At the HSEsol level, the (001) surface of ordered SrSe0.8Te0.2 (space group I4/m) (12.6 Å film) shows an ionization potential of 5.09 eV.

At the HISS level, the (10-10) surface of CeBr3 (space group P63/m) (13.8 Å film) shows an ionization potential of 8.22 eV.